{"formula": "TaCrGe", "sg": "P-62m", "xc": "PET-OMat-S (machine-learned potential)", "softest optical mode frequency at q = 0 (negative if unstable) [cm-1]": 90.53}
{"formula": "Y2N3", "sg": "P-3m1", "xc": "r2SCAN", "softest optical mode frequency at q = 0 (negative if unstable) [cm-1]": 92.30}
{"formula": "Fr2AsOF5", "sg": "I4mm", "xc": "PET-MAD-S 1.6 (machine-learned potential)", "softest optical mode frequency at q = 0 (negative if unstable) [cm-1]": 39.63}
{"formula": "C26H8I2F14N2O4", "sg": "P-1", "xc": "rVV10", "softest optical mode frequency at q = 0 (negative if unstable) [cm-1]": 29.22}
{"formula": "Nb2MnAu9", "sg": "P4/mmm", "xc": "PET-OMat-S (machine-learned potential)", "softest optical mode frequency at q = 0 (negative if unstable) [cm-1]": 24.48}
{"formula": "NbAu4", "sg": "I4/mmm", "xc": "SevenNet-l3i5 (machine-learned potential)", "softest optical mode frequency at q = 0 (negative if unstable) [cm-1]": 41.83}
{"formula": "Cs2MgGeS4", "sg": "I-42m", "xc": "r2SCAN", "softest optical mode frequency at q = 0 (negative if unstable) [cm-1]": 35.22}
{"formula": "SbGaCl6", "sg": "R-3", "xc": "SevenNet-0 (machine-learned potential)", "softest optical mode frequency at q = 0 (negative if unstable) [cm-1]": -70.57}
{"formula": "BaBiTe2F", "sg": "C2/m", "xc": "PET-MAD-S 1.6+D3(BJ) (machine-learned potential)", "softest optical mode frequency at q = 0 (negative if unstable) [cm-1]": 10.51}
{"formula": "Fe2Co2Ga", "sg": "R-3m", "xc": "r2SCAN", "softest optical mode frequency at q = 0 (negative if unstable) [cm-1]": 199.0}
{"formula": "CuCd2GaS4", "sg": "Pmn21", "xc": "PET-OMat-S (machine-learned potential)", "softest optical mode frequency at q = 0 (negative if unstable) [cm-1]": 45.03}
{"formula": "C14H12N2S4", "sg": "P-1", "case": "under an applied pressure of 4 GPa", "xc": "MACE-MPA-0+D3(BJ) (machine-learned potential)", "softest optical mode frequency at q = 0 (negative if unstable) [cm-1]": 63.60}
{"formula": "scheelite-type RbReO4", "case": "biaxially strained by +3% in the (100) plane", "xc": "PBEsol", "softest optical mode frequency at q = 0 (negative if unstable) [cm-1]": 38.58, "mean electronic dielectric constant ε_∞": 2.616, "mean long-wavelength refractive index": 1.617}
{"formula": "CaBiPO6", "sg": "P312", "xc": "SevenNet-0 (machine-learned potential)", "softest optical mode frequency at q = 0 (negative if unstable) [cm-1]": 91.09}
{"formula": "Ca3SrNb2O9", "sg": "P-3m1", "xc": "PBEsol", "softest optical mode frequency at q = 0 (negative if unstable) [cm-1]": -231.6}
{"formula": "C6H4S4", "sg": "P21/c", "case": "at 3 GPa", "xc": "PET-MAD-S 1.6+D3(BJ) (machine-learned potential)", "softest optical mode frequency at q = 0 (negative if unstable) [cm-1]": -34.55}
{"formula": "VCu2", "sg": "Immm", "xc": "PBEsol", "softest optical mode frequency at q = 0 (negative if unstable) [cm-1]": 131.2}
{"formula": "TaMo4Ni", "sg": "P3m1", "xc": "SevenNet-0 (machine-learned potential)", "remark": "doubtful: it relaxed to a cell whose proportions differ from the given one's by over 8%", "softest optical mode frequency at q = 0 (negative if unstable) [cm-1]": -80.01}
{"formula": "Al3B3N3P2As", "sg": "P1", "xc": "PET-OMat-S (machine-learned potential)", "softest optical mode frequency at q = 0 (negative if unstable) [cm-1]": 118.2}
{"formula": "Hg4Ag5", "sg": "I4/mmm", "xc": "SevenNet-0 (machine-learned potential)", "softest optical mode frequency at q = 0 (negative if unstable) [cm-1]": 31.18}
{"formula": "SrAgSn", "sg": "P-62m", "xc": "PET-MAD-S 1.6 (machine-learned potential)", "softest optical mode frequency at q = 0 (negative if unstable) [cm-1]": 65.92}
{"formula": "Rh3Co4Pt", "sg": "Pmm2", "xc": "SevenNet-0 (machine-learned potential)", "softest optical mode frequency at q = 0 (negative if unstable) [cm-1]": 51.26}
{"formula": "P2Se3", "sg": "P-3m1", "xc": "rev-vdW-DF2", "softest optical mode frequency at q = 0 (negative if unstable) [cm-1]": 49.68}
{"formula": "Nb2MoIr", "sg": "P4/mmm", "xc": "PET-MAD-S 1.6 (machine-learned potential)", "softest optical mode frequency at q = 0 (negative if unstable) [cm-1]": 99.19}